Simulation summary

Compound; Symmetry; Theory; Volume-normalized absorption cross section of a small nanosphere in water (400–700 nm) [μm²/μm³]; Volume-normalized absorption cross section of a small nanosphere in water (700–1350 nm) [μm²/μm³]
AlHf4N3; P6_3/mmc, No. 194; r²SCAN; 17; 3.9
BaMg2Si; P4/nmm, No. 129; r²SCAN; 13; 5.8
Pd4Pt3P2; P-1, No. 2; r²SCAN; 17; 4.9
YPdPt4; F-43m, No. 216; r²SCAN; 14; 4.2
PdAu; Pm-3m, No. 221; r²SCAN; 22; 4.9
CaMoB4; P6/mmm; r²SCAN; 14; 7.0
L12 LaTl3; Pm-3m, No. 221; r²SCAN; 22; 3.3
SmCuSn; P6_3mc, No. 186; r²SCAN; 15; 2.9
Sc2Zn3Al3; Pm; r²SCAN; 16; 4.6
Ba4Sn2F; I4/mmm, No. 139; r²SCAN; 20; 6.3
TiV8Mo3; P3m1, No. 156; r²SCAN; 9.2; 2.8
CaLaIrGe2; C2/m, No. 12; r²SCAN; 16; 6.6